Simulation summary

We ran PBEsol ΔSCF on r²SCAN+rVV10 geometries on a Cl atom (in Cl2Si; bonded to Si; one of 2 alike) of reacted SiCl2 (inserted into a surface Si-O bond) on a-SiO2 functionalized with OH at 4.1 groups/nm² (θ = 0.69 nm⁻²) (remark: not checked against measurements; one small patch, and a learned potential made the glass; the surface is metastable, as it has a lower form; other products may be lower) and found that its ΔBE(Cl 2p3/2) vs. Cl bonded to Si in SiCl2(g) is -0.68 eV.